| Crystal | Case | Method | Remark | Result |
|---|---|---|---|---|
| amorphous SiO2 with 4.1 OH groups/nm² | C atom (in C12H31MoN4; bonded to 3 H and N; one of 4 alike) of reacted Mo(NtBu)2(NMe2)2 (turned into C12H31MoN4 (with H from the slab, on O)), adsorption density 0.34 nm⁻² | HSE06 ΔSCF on r²SCAN+rVV10 geometries | not checked against measurements; one small patch, and a learned potential made the glass; the surface is metastable, as it has a lower form; other products may be lower | core-level C 1s binding-energy shift (relative to C bonded to 3 H and N in gaseous Mo(NtBu)2(NMe2)2) -0.07 eV |
| bare W(110) slab | C atom (in C8H23N4Zr; bonded to H and N, and to 3 W of the surface) of reacted Zr(NMe2)4 (split into C8H23N4Zr (on W) and H (on W)), adsorption density 0.88 nm⁻² | PBEsol ΔSCF on r²SCAN+rVV10 geometries | not checked against measurements; other products may be lower | C 1s CLS vs. C bonded to 3 H and N in gaseous tetrakis(dimethylamido)zirconium(IV), aligned to the vacuum level by adding the adsorbate-free slab's work function -1.36 eV |
| Ru(0001) with one hcp-bound O atom per four top-layer Ru atoms (2×2 periodicity) | C atom (in CH3; bonded to 3 H, and to Ru of the surface) of the adsorbed product of the step Pt(MeCp)Me3 → Pt(MeCp)Me2* + Me*, adsorption density 0.99 nm⁻² | RPBE ΔSCF on r²SCAN+rVV10 geometries | not checked against measurements; the product may have lower forms | core-level C 1s binding-energy shift (relative to C bonded to 3 H and C in gaseous Pt(MeCp)Me3, after adding the adsorbate-free surface's work function) -3.06 eV |
| β-Si3N4(0001) with 6.0 NH2 and 6.0 NH per nm² | C atom (in C10H14IrO4; bonded to H and 2 C; one of 2 alike) of the adsorbed product of the step N-H* + Ir(acac)3 → N-Ir(acac)2* + Hacac, coverage 0.67 per nm² | r²SCAN ΔSCF on r²SCAN+rVV10 geometries | not checked against measurements; the product may have lower forms; less sure, as electrons probably drifted into a level that the hole pulls down | core-level C 1s binding-energy shift (relative to C bonded to H and 2 C in gaseous Ir(acac)3) -0.71 eV; final-state (screening) part of the C 1s shift (relative to C bonded to H and 2 C in gaseous Ir(acac)3) -0.79 eV |